{"compound": "NbP", "space_group": "I41md", "system": "NbAs-type structure, in tension along [001], other stresses relaxed", "method": "r²SCAN", "remark": "not checked against measurements", "critical engineering strain εc at peak tensile stress [%]": 32.5}
{"compound": "splitting of the Ge-Ge bond by HF under aqueous conditions in the Ge(GeH₃)(OH)₂-GeH₃ cluster representing germanium", "system": "direct reaction in 1 M etchant without forming an adduct, 2 extra explicit solvent waters", "method": "r2SCAN-D4/SMD//B3LYP-D4", "remark": "this method missed its lab check", "G(reactant complex) − G(separated reactants) at 25 °C [kJ mol⁻¹]": 13.1, "Gibbs energy of the first transition state relative to the separated reactants, Ge-F forms, Ge-Ge breaks and 2 H transfers, 25 °C [kJ mol⁻¹]": 127.1, "Gibbs free energy of the intermediate (bond cleaved, new group on the central atom) relative to the separated reactants at 25 °C [kJ mol⁻¹]": 114.4, "G_rel of the product complex (25 °C, reference: infinitely separated reactants) [kJ mol⁻¹]": -2.9}
{"compound": "amorphous In-Ga oxide (In:Ga = 2:1)", "system": "O atom (neighbours Ga at 1.91 Å (which has 5 O), In at 2.00 Å (5 O), In at 2.11 Å (6 O); 2.51 Å from the defect) at interstitial H (charge -1; as H on metal; nearest metals In at 1.8 Å, In at 1.9 Å, In at 2.9 Å, In at 3.0 Å and Ga at 3.7 Å)", "method": "HSE06 ΔSCF on r2SCAN geometries", "remark": "not checked against measurements; a learned potential made the glass; usually not the lowest form at this charge; without the cell's charged background, about 0.2 eV higher per unit of positive charge", "O 1s core-level binding energy shift relative to the O average in the defect-free film [eV]": -0.77}
{"compound": "amorphous In-Ga-Zn oxide (In:Ga:Zn = 2:1:3)", "system": "O atom (neighbours Zn at 1.98 Å (which has 4 O), Ga at 2.00 Å (5 O), Zn at 2.05 Å (4 O), In at 2.28 Å (6 O)), defect-free, quenched sample 6, 1 eV broadening, energy scale calibrated to ZnO's measured peak", "method": "r2SCAN with half a core hole", "remark": "not checked against measurements; a learned potential made the glass", "O K-edge absorption cross section at the 1st of 2 peaks [Mb]": 1.48, "peak absorption cross section at the oxygen K edge (2nd peak out of 2) [Mb]": 0.69}
{"compound": "HfO₂ (amorphous, bare surface)", "system": "Hf atom (in Cl3Hf; bonded to 3 Cl, and to 2 O of the surface) of reacted HfCl4 (split into Cl3Hf (on Hf and O) and Cl (on Hf)), 0.84 nm⁻² coverage", "method": "r2SCAN ΔSCF on r2SCAN+rVV10 geometries", "remark": "its lab check passed, but had no case like this; one small patch, and a learned potential made the glass; other products may be lower; less sure for a transition metal in a compound", "ΔBE(Hf 4f7/2) vs. the substrate peak [eV]": 0.56, "initial-state part of BE(Hf 4f7/2) − BE(substrate Hf 4f7/2) [eV]": 0.44, "final-state contribution to the Hf 4f7/2 core-level shift relative to the substrate peak [eV]": 0.12}
{"compound": "zinc blende AlN co-doped with 2.08% Li and 4.17% Hf on the cation sites", "system": "unstressed, disorder represented by a single Al₄₅Hf₂LiN₄₈ quasirandom cell", "method": "HSE06 on r2SCAN+rVV10 geometries", "remark": "this method missed its lab check", "calculated band-gap energy (counting any defect levels) [eV]": 3.1}
{"compound": "AlAs(110) surface without adsorbates", "system": "neutral P atom on As's site, 1.36 nm² surface cell", "method": "r2SCAN+rVV10", "Bader charge of P in the top atomic layer [e]": -2.06, "Bader charge of P in the first subsurface layer [e]": -2.22, "net atomic charge of P from Bader analysis, third layer [e]": -2.21, "Bader charge of the P atom in the fourth atomic layer [e]": -2.21, "Bader charge of P in the fifth subsurface layer [e]": -2.21}
{"compound": "hydroxylated α-cristobalite SiO₂(101) (single silanols, 4.9 OH/nm²)", "system": "O atom (in C4H9O2Sb; bonded to C and Sb; accepting an H bond from O; one of 2 alike) of the adsorbed product of the step O-Sb(OEt)2* + H → O-Sb(OEt)(OCHMe)* + H2 (earlier: Sb(OEt)3 binds at O-H and loses OEt as EtOH), 0.61 nm⁻² coverage", "method": "r2SCAN ΔSCF on r2SCAN+rVV10 geometries", "remark": "not checked against measurements; the product may have lower forms; less sure, as electrons probably drifted into a level that the hole pulls down", "core-level O 1s binding-energy shift (relative to O bonded to C and Sb in gaseous Sb(OEt)3) [eV]": 0.20, "final-state (screening) part of the O 1s shift (relative to O bonded to C and Sb in gaseous Sb(OEt)3) [eV]": -0.71}